Calculated properties

G0W0@ωB97X-D3(BJ)//ωB97X-D3(BJ) gives gaseous MoCl4(thf)2 (name: tetrachlorobis(tetrahydrofuran)molybdenum) (remark: not checked against measurements) an electron binding energy of occupied level 37, numbered downward from the highest with degenerate levels taken together of 24.6 eV, an electron binding energy of occupied level 38, numbered downward from the highest with degenerate levels taken together of 24.7 eV, an electron binding energy of occupied level 39, numbered downward from the highest with degenerate levels taken together of 25.9 eV and an electron binding energy of occupied level 40, numbered downward from the highest with degenerate levels taken together of 33.1 eV. G0W0@ωB97X-D3(BJ)//ωB97X-D3(BJ) gives gaseous NiCl2(tmeda) (name: dichloro(tetramethylethylenediamine)nickel) (remark: not checked against measurements) an electron binding energy of occupied level 37, numbered downward from the highest with degenerate levels taken together of 17.7 eV, an electron binding energy of occupied level 38, numbered downward from the highest with degenerate levels taken together of 20.0 eV, an electron binding energy of occupied level 39, numbered downward from the highest with degenerate levels taken together of 21.1 eV, an electron binding energy of occupied level 40, numbered downward from the highest with degenerate levels taken together of 22.6 eV, an electron binding energy of occupied level 41, numbered downward from the highest with degenerate levels taken together of 22.7 eV and an electron binding energy of occupied level 42, numbered downward from the highest with degenerate levels taken together of 22.8 eV. G0W0@ωB97X-D3(BJ)//ωB97X-D3(BJ) gives gaseous Al(acac)2 (name: bis(acetylacetonato)aluminium) (remark: not checked against measurements) an electron binding energy of occupied level 37, numbered downward from the highest with degenerate levels taken together of 21.7 eV, an electron binding energy of occupied level 38, numbered downward from the highest with degenerate levels taken together of 23.0 eV, an electron binding energy of occupied level 39, numbered downward from the highest with degenerate levels taken together of 23.5 eV, an electron binding energy of occupied level 40, numbered downward from the highest with degenerate levels taken together of 23.8 eV, an electron binding energy of occupied level 41, numbered downward from the highest with degenerate levels taken together of 24.9 eV and an electron binding energy of occupied level 42, numbered downward from the highest with degenerate levels taken together of 25.7 eV.